{"compound": "Ga2O3 (amorphous)", "system": "O atom (bonded to 3 Ga; 3.43 Å from the defect) at interstitial H (charge +1; as a hydroxyl; nearest metals Ga at 2.3 Å, Ga at 2.6 Å, Ga at 2.7 Å, Ga at 2.8 Å and Ga at 2.9 Å)", "method": "HSE06 on r²SCAN geometries", "remark": "such values missed their lab check; a learned potential made the glass; includes a lasting rearrangement of the glass", "quadrupole coupling C_Q of ¹⁷O [MHz]": 5.94}
{"compound": "pair of neutral Mg and Ar atoms in vacuum", "system": "lowest electronic state found", "method": "scalar-relativistic r²SCAN", "energy of the next electron configuration found above the lowest (0.3 Å apart) [eV]": 0.02, "energy of the next electron configuration found above the lowest (0.35 Å apart) [eV]": 0.21, "energy of the next electron configuration found above the lowest (0.4 Å apart) [eV]": 0.48, "energy of the next electron configuration found above the lowest (0.45 Å apart) [eV]": 0.44, "energy of the next electron configuration found above the lowest (0.5 Å apart) [eV]": 0.20, "energy of the next electron configuration found above the lowest (0.6 Å apart) [eV]": 0.47}
{"compound": "P substituting for Ni at the NiAl(110)/Si-terminated 3C-SiC(111) coincidence interface", "system": "substituting on the most compressed Ni site, one solute atom per 1.16 nm², matched at 10:14 surface cells, rotated by 10.9°, SiC strained by 1.4% and -0.6%", "method": "r2SCAN", "remark": "not checked against measurements; an idealized interface, with no sites tried inside the SiC", "segregation energy from a substitutional site in bulk NiAl (negative if bound) [eV]": -0.07}
{"compound": "scission of surface-bound Ru(CH2CHCH2)(CH2CHCH) into surface-bound Ru(CH2CHCH2) and CH2CHCH on Ru(0001)", "method": "optB88-vdW//rev-vdW-DF2", "remark": "the same calculation in rev-vdW-DF2 missed its lab check", "activation barrier from the adsorbed reactant [eV]": 0.47}
{"compound": "gaseous PtHMe(cod)", "system": "cod: 1,5-cyclooctadiene", "method": "ωB97M-V//PBE0-D3(BJ)", "ground-state spin multiplicity": 1}
{"compound": "the aqueous cleavage of the Si-Si bond of Si(SiH3)2(OH)-SiH3 (a cluster model of silicon) by HF", "system": "1 further explicit water, etchant at 1 mol/L, associative path", "method": "ωB97M-V/SMD//B3LYP-D4", "remark": "this method missed its lab check; the change with temperature is unreliable; a lower path may exist", "Gibbs energy barrier at 80 °C (largest rise from the reactants or any minimum reached first) [kJ/mol]": 145.5, "log10 of the Eyring rate per bond in s⁻¹ (80 °C, 1 mol/L of etchant)": -8.7}
{"compound": "In2Mg5", "space_group": "No. 72", "system": "r2SCAN structure, axes c < a < b", "method": "r²SCAN + SOC", "ballistic conductance per area (across the (001) plane) [×10¹⁵ S/m²]": 0.433, "ballistic conductance per area (across the (100) plane) [×10¹⁵ S/m²]": 0.439, "ballistic conductance per area (across the (010) plane) [×10¹⁵ S/m²]": 0.481, "ballistic conductance per area (across the (110) plane) [×10¹⁵ S/m²]": 0.464, "ballistic conductance per area (across the (101) plane) [×10¹⁵ S/m²]": 0.457, "ballistic conductance per area (across the (011) plane) [×10¹⁵ S/m²]": 0.441}
{"compound": "orthorhombic Pbcn HfO2", "system": "clamped to the polar phase's (001) plane at 0% biaxial strain, in its own lowest orientation", "method": "r2SCAN", "remark": "not checked against measurements", "energy relative to the polar Pca21 film [meV per formula unit]": 39.4}
{"compound": "clean surface of InGaZnO4 in the amorphous phase", "system": "C atom (in C6H18N3Si; bonded to 3 H and N; C-N 1.48 Å) of reacted SiH(NMe2)3 (split into C6H18N3Si (on O and Zn) and H (on Ga)), coverage 0.86 per nm²", "method": "PBEsol ΔSCF on r²SCAN+rVV10 geometries", "remark": "its lab check passed, but had no case like this; one small patch, and a learned potential made the glass; other products may be lower", "core-level C 1s binding energy (from the vacuum level of the adsorbate-free surface, calibrated to one measured line) [eV]": 291.72}
{"compound": "amorphous 1:2:1 indium-gallium-zinc oxide", "system": "O atom (bonded to 2 Ga and 1 Zn; 2.87 Å from the defect) at an O vacancy (charge 0; the missing O was bonded to 1 In and 2 Ga; nearest metals Ga at 1.4 Å, In at 1.7 Å, Ga at 2.9 Å, Zn at 3.3 Å and Ga at 3.4 Å)", "method": "r2SCAN", "remark": "such values missed their lab check; a learned potential made the glass", "quadrupole coupling C_Q of ¹⁷O [MHz]": 4.07, "field-gradient asymmetry η": 0.35}
{"compound": "ZrBr2 + Cl⁻ channel of DEA to gaseous ZrClBr2", "method": "r²SCAN-D4//ωB97X-D3(BJ)", "remark": "not checked against measurements", "thermochemical threshold energy at 0 K [eV]": 1.69}
{"compound": "SiO2 on strained Si0.75Ge0.25(001), lattice-matched in-plane to Si", "system": "Si dangling bond (backed by two Si and one Ge, a centre of the Pb family) near the interface, 0.9 Å into the Si0.75Ge0.25 from interface 1, total charge 0, reaction: Si-Cl + H2O → Si-OH + HCl", "method": "r2SCAN", "remark": "one path at one site in one model; not checked against measurements", "energy of the initial state relative to the neutral passivated site alone and H2O in the gas [eV]": 0.08, "energy of the transition state relative to the neutral passivated site alone and H2O in the gas [eV]": 0.76, "energy of the final state relative to the neutral passivated site alone and H2O in the gas [eV]": 0.56}
{"compound": "ZrCp(NMe2)3 adsorbed on bare RuAl(110)", "system": "coverage 1.00 per nm², intact", "method": "vdW-DF2", "remark": "the same calculation in r2SCAN+rVV10 missed its lab check", "adsorption energy (negative if bound) [eV]": -1.07}
{"compound": "polar o-HfO2 co-doped on the cation sublattice with Lu (6.25%) and Ta (6.25%)", "system": "stress-free, one quasi-random Hf28Lu2Ta2O64 cell, uniform polarization reversal through the tetragonal structure", "method": "HSE06 on r²SCAN+rVV10 geometries", "computed band gap (at the transition state) [eV]": 5.5}
{"compound": "MgPt5P", "space_group": "P4/mmm", "system": "r2SCAN structure", "method": "HSE06 + Boltzmann transport with a constant mean free path", "remark": "not checked against measurements", "transverse orbital magnetoresistance Δρ/ρ (averaged over three axes, with field times mean free path at 100 T nm) [%]": 1.3, "transverse orbital magnetoresistance Δρ/ρ (averaged over three axes, with field times mean free path at 1000 T nm) [%]": 29, "longitudinal orbital magnetoresistance Δρ/ρ (averaged over three axes, with field times mean free path at 100 T nm) [%]": 0.36, "longitudinal orbital magnetoresistance Δρ/ρ (averaged over three axes, with field times mean free path at 1000 T nm) [%]": 13}
{"compound": "clean Cu(111) surface", "system": "C atom (in C5H5; bonded to H and 2 C) of reacted MgCp2 (split into C5H5Mg (on Cu) and C5H5 (on Cu)), coverage 1.14 per nm²", "method": "RPBE ΔSCF on r²SCAN+rVV10 geometries", "remark": "not checked against measurements; other products may be lower", "core-level C 1s binding-energy shift (relative to C bonded to H, 2 C and Mg in gaseous MgCp2, after adding the adsorbate-free surface's work function) [eV]": -1.07}
{"compound": "amorphous Si3N4 with 4.3×10¹⁴ cm⁻² NH2 and 4.3×10¹⁴ cm⁻² NH", "system": "(cyclopentadienyl)tris(dimethylamido)hafnium adsorbed on a full inhibitor layer of trichloro(propyl)silane (bound by Si(nPr)Cl3 + H* → SiC3H7Cl2* + HCl; 2.6 per nm²), less one molecule per cell,, 1.16 nm² cell", "method": "transition-state theory on r²SCAN+rVV10", "remark": "not checked against measurements; one patch of a glass that a learned potential made; the slab has a lower form; with estimated vibrations", "log10 of the rate constant of molecular desorption in s⁻¹ (150 °C)": 11.9}
{"compound": "the aqueous conversion of [WO2(C3H3O4)2(H2O)] (distorted octahedral, singlet, ligand bound by 3 carboxyl O, protonated at carboxyl O ×2) to [WO(C3H2O4)(C3H3O4)(OH)] (octahedral, singlet, ligand bound by 4 carboxyl O, protonated at carboxyl O)", "system": "balanced by liquid water; ligand, in any protonation state: malonate", "method": "ωB97M-V/SMD//B3LYP-D4 with no outer waters", "remark": "not checked against measurements", "standard Gibbs energy change at 25 °C [kJ/mol]": -0.3}
{"compound": "gaseous AlCl2(OEt)", "system": "name: dichloro(ethoxo)aluminium", "method": "ωB97X-D3(BJ)", "Hirshfeld charge on the Al atom [e]": 0.61, "least positive Hirshfeld charge on one Cl atom [e]": -0.20, "most positive Hirshfeld charge on one Cl atom [e]": -0.19, "Hirshfeld charge on the ethoxo ligand [e]": -0.22}
{"compound": "Ge(111), with one Cl on each top Ge atom", "system": "etch step (*Ge)3GeCl + NH3(g) → (*Ge)3Ge(NH2) + HCl(g) (NH3 replacing Cl), 1.25 nm² cell", "method": "rev-vdW-DF2//r²SCAN+rVV10", "remark": "r2SCAN+rVV10 missed its lab check on barriers; other bonds change too", "activation barrier (from the adsorbed state) [eV]": 0.65, "transition-state energy (relative to the separated reactants) [eV]": 0.54, "reverse barrier (from an intermediate) [eV]": 0.56, "overall barrier (largest rise from any state to a later one, desorption included) [eV]": 0.87}
{"compound": "substitutional Ni at a top-layer Si site of the Si-terminated NiSi2(111) surface", "system": "Ni relaxes off the site", "method": "r²SCAN+rVV10 on rescaled rev-vdW-DF2 geometries", "remark": "the same calculation in rev-vdW-DF2 missed its lab check on pure metals", "substitution energy (Ni taken from ferromagnetic solid Ni, Si returned to solid Si) [eV]": 0.77, "segregation energy (from the like site 4.6 Å deep, negative if this site is favored) [eV]": 1.11}
{"compound": "reaction RhCp(CO)2* + O* → Rh(CO)2* + cyclo[CH(O)CHCHCHCH]* on Rh(111)", "method": "rev-vdW-DF2", "remark": "this method puts whole depositions too far uphill", "reaction energy (each species adsorbed separately) [eV]": 0.15}
{"compound": "Mg2Rh", "space_group": "I4/mmm", "system": "r2SCAN structure", "method": "r²SCAN + SOC + Boltzmann transport with a constant relaxation time", "remark": "the same calculation in r2SCAN missed its lab check on Hall coefficients for a constant mean free path", "ordinary weak-field Hall coefficient at 295 K (negative if electron-like) (field along a) [×10⁻¹⁰ m³/C]": 0.030, "ordinary weak-field Hall coefficient at 295 K (negative if electron-like) (field along c) [×10⁻¹⁰ m³/C]": 1.93, "ordinary weak-field Hall coefficient at 295 K (negative if electron-like) (averaged over directions) [×10⁻¹⁰ m³/C]": 0.663}
{"compound": "gas-phase reaction GaMe2(CH2SiMe3) → GaMe2 + CH2SiMe3", "method": "PBE0-D3(BJ)", "remark": "not checked against measurements", "bond dissociation enthalpy at 298 K [kJ/mol]": 313.1, "reaction entropy at 298 K and 1 bar [J/(mol K)]": 182}
{"compound": "gas-phase oxidative addition CuCp + NH3 → CuH(NH2)Cp", "method": "ωB97X-D3(BJ)", "Hirshfeld charge on the Cu in the first reactant [e]": 0.42, "N-H distance (reacting bond in the second reactant) [Å]": 1.01, "N-H Mayer bond order (reacting bond in the second reactant)": 1.00, "Hirshfeld charge on the N in the second reactant [e]": -0.33}
{"compound": "gas-phase ion-pair formation e⁻ + SnF(dmamp) → SnF⁻ + dmamp⁺ (rearranged) + e⁻", "system": "dmamp: 1-dimethylamino-2-methyl-2-propoxo", "method": "PBE0-D3(BJ)//ωB97X-D3(BJ)", "remark": "not checked against measurements", "thermochemical threshold energy at 0 K [eV]": 7.78}
{"compound": "amorphous In-Ga-Zn oxide (In:Ga:Zn = 2:1:1)", "system": "O atom (bonded to 3 In and 1 Ga; 2.61 Å from the defect) at an O vacancy holding one H (charge +1; as H on metal; the missing O was bonded to 2 In, 1 Ga and 1 Zn; nearest metals In at 2.1 Å, Zn at 2.2 Å, In at 2.2 Å, Ga at 2.5 Å and Zn at 3.0 Å)", "method": "LAK on r²SCAN geometries", "remark": "such values missed their lab check; a learned potential made the glass; the sign means little, as η is near 1", "quadrupole coupling C_Q of ¹⁷O [MHz]": -1.04}
{"compound": "amorphous 1:1:4 indium-gallium-zinc oxide", "system": "O atom (neighbours Ga at 1.92 Å (which has 4 O), Ga at 1.98 Å (4 O), Zn at 2.06 Å (4 O), Zn at 2.09 Å (4 O); 1.46 Å from the defect) at an O vacancy (charge +2; the missing O was bonded to 1 In, 1 Ga and 2 Zn; nearest metals Zn at 1.7 Å, Zn at 2.1 Å, Ga at 2.3 Å, In at 2.7 Å and Zn at 3.1 Å)", "method": "HSE06 ΔSCF on r²SCAN geometries", "remark": "not checked against measurements; a learned potential made the glass; without the cell's charged background, about 0.2 eV higher per unit of positive charge", "core-level O 1s binding-energy shift (relative to its element's mean in the defect-free film) [eV]": 1.33}
{"compound": "gaseous GaI3", "system": "name: gallium triiodide", "method": "ωB97M-V//ωB97X-D3(BJ)", "I 5p share of the orbital emptied by vertical ionization [%]": 99, "root-mean-square radius of the orbital emptied by vertical ionization [Å]": 2.2}
{"compound": "tetragonal (P42/nmc) ZrO2 co-doped with 6.25 at.% Al and 3.12 at.% W (cation basis)", "system": "stress-free, one quasi-random Zr29Al2WO64 cell", "method": "HSE06", "remark": "the same calculation in r2SCAN+rVV10 missed its lab check; the tetragonal cell is distorted, and is tetragonal only on average", "mean static permittivity (at fixed strain)": 29.9, "lowest principal static permittivity (at fixed strain)": 18.2, "middle principal static permittivity (at fixed strain)": 33.3, "highest principal static permittivity (at fixed strain)": 38.3}
{"compound": "1L MoS2, chlorine-for-sulfur substitution, 1.4 atoms/nm²", "system": "1.40 nm² cell", "method": "r²SCAN+rVV10", "mean Bader charge (added Cl bonded to 3 Mo) [e]": -0.55, "mean Cl-Mo bond length (added Cl bonded to 3 Mo) [Å]": 2.568}
{"compound": "a Ge dangling bond (backed by three Ge) near the interface of nitrided GeO2 on Ge(001)", "system": "0.9 Å into the Ge from interface 2", "method": "r2SCAN", "remark": "one site in one model; one charge is only metastable; the same calculation in HSE06 failed its lab check on Si and SiC", "transition level above valence band of Ge (0/-1) [eV]": -0.14}